DFT results

We ran MACE-MPA-0 (machine-learned potential) on ordered BaAl0.5In1.5O4 (space group P3) (remark: doubtful: the cell and its end members may not have kept one structure) and found that its mixing energy relative to BaAl2O4 and BaIn2O4 in the P6322 structure is 7.917 meV per atom.